Simulation summary

Task: estimate the DFT-PBEsol result for the (110) surface of B2 GdAl [Pm-3m] (5.1 Å film).
Answer: surface energy per unit area 1.1 J m-2

Q: What does r2SCAN+rVV10 give for FePtNi2(100) [I-4m2] (5.4 Å thick)?
A: The surface energy per unit area is 2.8 J m-2.

Task: estimate the HSE12s result for Sr2Ag(101) [I4/mcm] (7.9 Å thick) (remark: doubtful: it includes the strain energy of another functional's geometry).
Answer: surface energy per unit area 0.4 J m-2

Task: estimate the DFT (r2SCAN) result for PdAuNiSn2(11-20) [P3m1] (8.7 Å thick).
Answer: surface energy per unit area 0.9 J m-2

Q: What does PET-MAD-S 1.6 (machine-learned potential) give for the (11-20) surface of ScPdSi [P-6m2] (10.6 Å film) (remark: doubtful: the cells may differ in a second way, such as a distortion that only some of them made, so their differences needn't come from the stated change)?
A: The surface energy per unit area is 1.8 J m-2.

Task: estimate the DFT (LDA) result for Sc3Se2S(001) [Immm] (11.4 Å thick) (remark: doubtful: it includes the strain energy of another functional's geometry).
Answer: surface energy per unit area 0.9 J m-2

Q: What does DFT (r2SCAN) give for SbAlTe3(010) [P21/m] (6.1 Å thick)?
A: The surface energy per unit area is 0.2 J m-2.

Q: What does r2SCAN+SOC give for the (100) surface of Sr2Ti2As2OF2 [I4/mmm] (8.0 Å film)?
A: The surface energy per unit area is 1.1 J m-2.